Crystal  Symmetry  System  Functional  Remark  Result
TiO2:Si (rutile, 1 Si_Ti in 16 f.u.)  -  stress-free, space group Fmmm, the ideal rutile cell's axes a ≤ b  r2SCAN+rVV10  this method missed its lab check; functionals disagree on whether it's polar; undoped rutile TiO2 comes out much too soft  soft-mode frequency along a 103 cm-1; soft-mode frequency along b 103 cm-1; soft-mode frequency along c 52 cm-1; soft-mode share of the ionic permittivity along a 0.24; soft-mode share of the ionic permittivity along b 0.24; soft-mode share of the ionic permittivity along c 0.59
gaseous ZnCl(Me-amd)  -  name: chloro(N,N'-dimethylacetamidinato)zinc  B2GP-PLYP-D3(BJ)//ωB97X-D3(BJ)  not checked against measurements  vertical ionization energy 8.11 eV; adiabatic ionization energy 7.90 eV; adiabatic electron affinity 0.07 eV; anion vertical detachment energy 1.25 eV
the aqueous equilibrium [Mn(H2O)6]²⁺ + C3H3N2⁻ ⇌ [Mn(C3H4N2)(OH)(H2O)4]⁺ + H2O  -  ligand, in any protonation state: imidazole  PBE0-D3(BJ)/SMD//B3LYP-D4 with no outer waters  the same calculation in ωB97M-V/SMD missed its lab check; the method's mean absolute error on like measurements is 8.8 log units  log10 of the binding constant at 25 °C 9.4
alpha-GeSe  Pnma  B on Se's site  r2SCAN+rVV10  this charge state isn't settled  distance from the B atom to its nearest neighbour, Ge (charge -3) 2.07 Å; displacement of the B atom from the lattice site (charge -3) 0.27 Å
Ge (germanium)  -  interstitial Ar (Ar_i)  DD-RSH-CAM  a lower state may be missing; this method missed its lab check  only stable charge 0.00 e
rhombohedral ZnInGaO4 (indium gallium zinc oxide)  R3m  Sn dopant on an In site (SnIn), modeled as ordered, q = +1 defects at 1E20/cm³, no phonon scattering by electrons or holes  PBEsol (partly with r2SCAN force constants) + T-matrix and Boltzmann transport  the same calculation in r2SCAN missed its lab check on dopants that give free carriers; the defect's scattering is probably a little low; the real, disordered material conducts heat much less well  lattice thermal conductivity at 300 K (perpendicular to c) 24.8 W/(m K); lattice thermal conductivity at 300 K (along c) 18.3 W/(m K)
an isolated pair of neutral Tc and La atoms  -  lowest electronic state found, classical scattering by the repulsive part of the potential, by centre-of-mass energy  scalar-relativistic CCSD(T)  not checked against measurements; less sure, as one determinant describes the pair poorly  momentum-transfer cross section (at 1000 eV) 1.97 Å²; momentum-transfer cross section (at 3000 eV) 1.07 Å²
gas-phase reaction PdCl2 → PdCl + Cl  -  -  ωB97M(2)//PBE0-D3(BJ)  not checked against measurements; spin-orbit coupling is treated only roughly  bond dissociation enthalpy at 298 K 208.1 kJ/mol
hexagonal Zr2Ni12P7  P-6  r2SCAN lattice parameters and atomic positions  LAK  -  mean Fermi velocity 2.03 ×10⁵ m/s
a-HfO2 with 6.7 surface OH sites per nm²  -  band of the bend of OH bonded to two Hf (the 4th highest in wavenumber of 5 such; 2 modes per cell), lateral cell size 1.2 nm²  rev-vdW-DF2  such values missed their lab check in r2SCAN+rVV10; one small patch, and a learned potential made the glass  harmonic wavenumber (intensity-weighted mean) 729 cm-1
a bilayer of α-In2Se3 (fourfold side up) on α-In2Se3 (fourfold side down) in AbBcA BaCcB stacking  -  at -1% biaxial strain, sites lettered from the bottom, anions in capitals  rev-vdW-DF2  not checked against measurements; a layer's own planes slip at some shifts, so it may keep its form only by symmetry  valence band maximum relative to the vacuum above -5.173 eV; conduction band minimum relative to the vacuum above -4.662 eV
short-circuited Au/KNbO3/Au heterostructure (tetragonal P4mm film, all layers (001)-oriented)  -  17 cation planes thick, ending in KO, fcc Au strained to fit the film, abrupt single-domain model  PBEsol on r2SCAN+rVV10 geometries  the same calculation in r2SCAN+rVV10 missed its lab check; a band edge is near the Fermi level in r2SCAN+rVV10, so carriers may spill into the film; includes any change in the interface's bonding  change in the electron barrier on polarization switching (pointing away from the electrode minus toward it) 0.33 eV
CHCHCCHCH(ads) → CHCHC(ads) + C2H2(ads) on Mo(110)  -  -  harmonic transition-state theory on rev-vdW-DF2  this method missed its lab check on barriers  log10 of the forward rate constant in s⁻¹ (200 °C) 7.0; log10 of the forward rate constant in s⁻¹ (300 °C) 8.1; log10 of the forward rate constant in s⁻¹ (400 °C) 8.9; log10 of the backward rate constant in s⁻¹ (300 °C, per site at unit coverages) 1.0
Cl atom elimination from SbCl3(PH3) upon gas-phase electron capture to leave the SbCl2(PH3)⁻ anion  -  -  r2SCAN-D4//ωB97X-D3(BJ)  not checked against measurements  thermochemical threshold energy at 0 K 1.47 eV
gaseous Ru(NMe2)  -  name: (dimethylamido)ruthenium  r2SCAN-D4//ωB97X-D3(BJ)  the doublet is spin-contaminated, so the true gap may differ much  electronic energy of the doublet relative to the quartet 0.37 eV
gas-phase protolysis WH2Cp2 + CH3OH → WH(CH3O)Cp2 + H2  -  -  PW6B95-D3(BJ)//ωB97X-D3(BJ)  the same calculation in ωB97M-V missed its lab check on activation energies  activation enthalpy at 298 K (from separated reactants, singlet path) 219.3 kJ/mol